Calculated properties

crystal; space group; case; method; remark; result
single-layer WSe2 with an amorphous HfO2 overlayer; -; "W atom (bonded to 6 Se at 2.51 to 2.53 Å; 3.2 Å into the monolayer WSe2 from the interface) in a stack"; PBEsol ΔSCF on HSE06+D3(BJ) geometries; "atoms' shifts narrowly missed their lab check; one small model of the interface"; "core-level W 4f binding-energy shift (relative to the mean line inside the monolayer WSe2) 0.00 eV; initial-state part of the W 4f shift (relative to the mean line inside the monolayer WSe2) 0.00 eV; final-state (screening) part of the W 4f shift (relative to the mean line inside the monolayer WSe2) 0.00 eV"
InGaZnO4 (IGZO); #10; W–Li defect pair (W_In–Li_Zn), Ga and Zn ordered in rows, charge +2, on the In site with 6 O at 2.15 to 2.21 Å, atom: W with 6 O at 1.84 to 2.06 Å, part of the defect; r2SCAN ΔSCF; "such values missed their lab check, which had only other elements; less sure, as charge may have moved towards the hole"; "W 4f XPS chemical shift vs. W on the Ga site (q = +3) -0.68 eV; final-state contribution to the W 4f core-level shift relative to W on the Ga site in charge state +3 -0.14 eV"
orthorhombic Hf0.5Zr0.5O2 sandwiched between W(001) electrodes with 6.0 additional O atoms/nm²; -; "W atom (bonded to 1 O at 2.09 Å and 10 W at 2.73 to 3.23 Å; bonded to the added O; 3.1 Å into the electrode from the electrode's outer plane that the polarization points towards) at interstitial O (3.0 Å into the electrode from the electrode's outer plane that the polarization points towards) in a stack"; LAK ΔSCF on r2SCAN geometries; "atoms' shifts narrowly missed their lab check; one small model of the interface; the stack has a lower, rebuilt form"; XPS binding-energy shift of W 4f from the same atom's defect-free value 0.34 eV
2H-tungsten diselenide; -; Re incorporated on the W sublattice (Re_W), 2H polytype, at the measured lattice, charge +1, atom: W with 6 Se at 2.52 to 2.53 Å, 3.3 Å from the defect; HSE06 ΔSCF on r2SCAN geometries; such values missed their lab check, which had only other elements; W 4f core-level shift relative to the perfect crystal 0.47 eV
2H-WS2; P63/mmc; C on S's site next to C on S's site, 2H polytype, at the measured lattice, charge 0, atom: W with 2 C at 2.03 Å and 4 S at 2.40 Å, 2.0 Å from the defect; PBEsol ΔSCF on r2SCAN geometries; such values missed their lab check, which had only other elements; W 4f core-level shift relative to the perfect crystal -0.45 eV
monoclinic HfO2(010) between W(110) electrodes with 5.6 more O per nm²; -; "W atom (bonded to 2 O at 2.18 to 2.35 Å and 7 W at 2.59 to 3.15 Å; 2.7 Å from the defect's centre; in the electrode's outer plane) at a W vacancy (in the electrode's outer plane) in a stack"; PBEsol ΔSCF on r2SCAN geometries; "atoms' shifts narrowly missed their lab check; one small model of the interface"; "XPS binding-energy shift of W 4f from the same atom's defect-free value 0.36 eV; W 4f initial-state shift referenced to the same atom without the defect 0.46 eV; final-state contribution to the W 4f core-level shift relative to the same atom without the defect -0.10 eV"